We ran r2SCAN+rVV10 on MoO2Cl2 adsorbed on a full inhibitor layer of trichloro(propyl)silane (bound by Si(nPr)Cl3 → SiC3H7* + 3 Cl*; 2.0 per nm²), less one molecule per cell, on Mo (110), bare (1.54 nm² supercell) (remark: the inhibitors move aside, over an unknown barrier; the reference layer relaxed to a lower form) and found that its shortest O–Mo distance between the molecule and the surface (O in the molecule, Mo in the surface) is 2.05 angstrom, its minimum distance between molybdenum atoms of the molecule and surface molybdenum atoms is 2.55 angstrom, its Δz of the precursor's Mo from the undisturbed layer's top heavy atom, positive above it is -2.3 angstrom and its sum of the Bader net atomic charges over the adsorbed molecule is -2.25 e.